Simulation summary

Crystal  Symmetry  Functional  Bulk modulus K [GPa]  experimental value
Sr7GdMn8Se8O48  P1  r²SCAN+U  104  -
cubic Zr₈N₇  Fm3̄m, No. 225  r²SCAN  237  -
hexagonal Sc₄InN₃  P6₃/mmc, No. 194  r²SCAN  143  -
ZnHfN2  P3m1  r²SCAN+rVV10  208  -
tetragonal CaBeBCN  P4/mbm, No. 127  r²SCAN  132  -
HfZrPd2Au4  P2/c  r²SCAN  170  -
monoclinic Zn₁₁Mn₆Fe₆O₃₂  C2/m, No. 12  r²SCAN+U  175  -
tetragonal AgGa₄As₃Se₂  I4̄m2, No. 119  r²SCAN+rVV10  68  -
tetragonal NiScAlO₄  P4₁22, No. 91  r²SCAN+U  200  -
triclinic Nb₂Sb₃S₄  P1̄, No. 2  r²SCAN+D4  36  -
tetragonal MgBeSi₂As₄  I4̄, No. 82  r²SCAN  73  -
monoclinic Ba₁₀As₂Se₇  P2₁/c, No. 14  r²SCAN  34  -
Zr7VFeNi7As8  Pm  PBEsol  177  -
AgRu(SO4)2  C2/m  r²SCAN  53  -
KNaLa2V2O8  P4mm  r²SCAN  83  -
CaY10HfON11  P4/mmm  r²SCAN+rVV10  173  -
orthorhombic Sn₃O₂F₂  Cmc2₁, No. 36  r²SCAN+rVV10  27  -
NaCu2Sn  R-3m  r²SCAN+rVV10  26  -
Li12Cu5MgAl15Se7S25  P1  r²SCAN  52  -
hexagonal RbHf₂Zr₂N₅  P6₃/mmc, No. 194  r²SCAN  173  -
rocksalt HfN  -  r²SCAN  284  bulk modulus = 306 GPa (rock salt, from single-crystal elastic constants)
monoclinic ScSbO₄  P2/c, No. 13  r²SCAN+rVV10  185  -
monoclinic B₃AsO₆  C2/c, No. 15  PBEsol  18  -
rhombohedral W₃Te₄  R3̄, No. 148  r²SCAN+rVV10  44  -
orthorhombic In₂TiO₅  Pnma, No. 62  r²SCAN+rVV10  188  -
Ta2SbSe2  P21/m  r²SCAN+rVV10  89  -
monoclinic CsRbSn₂P₂  P2₁/m, No. 11  r²SCAN  20  -
OsIr  P4/mmm  r²SCAN  404  -
tetragonal Hf₇Hg₂H  I4/mmm, No. 139  r²SCAN  107  -
tetragonal Sc₂HfTaN₄  P4/mmm, No. 123  r²SCAN  268  -
Al2Nb6O11  P-3m1  r²SCAN  215  -
monoclinic Pd₆InBi₁₁  C2, No. 5  r²SCAN  81  -